First-principles data

HSE06 gives FeTaO4 (Pmc21) a calculated E_g^dir of 3.98 eV.
r²SCAN predicts that YInN2 (P3m1) has a calculated E_g^dir of 1.32 eV.
r2SCAN+rVV10 predicts that Sb2SiS6 (C2) has a calculated E_g^dir of 2.31 eV.
r2SCAN+U+rVV10 predicts that BaNi2Fe8O13(TeO3)2 (R3) has a calculated E_g^dir of 2.29 eV.
r2SCAN+rVV10 gives Mg5CBi2 (Pnma) a calculated E_g^dir of 0.31 eV.
r²SCAN gives Na4Ni2O3 (Pmm2) a calculated E_g^dir of 0.59 eV.
HSE06 gives Pb3Cu3(PO4)4 (C2/c) a calculated E_g^dir of 3.68 eV.
HSE06 predicts that MgGaCl3 (R-3c) has a calculated E_g^dir of 4.91 eV and a calculated band gap including spin-orbit coupling of 4.85 eV.
HSE06 gives ZnMn3Te4 (P-3m1) a calculated E_g^dir of 1.26 eV.
r²SCAN predicts that Mg2Sb2O7 (Fd-3m) (non-spin-polarized) has a calculated E_g^dir of 2.22 eV.
r²SCAN predicts that TiGeRuO6 (P-1) has a calculated E_g^dir of 0.83 eV.
HSE06 predicts that Mg2AuF6 (P42/mnm) has a calculated E_g^dir of 2.61 eV.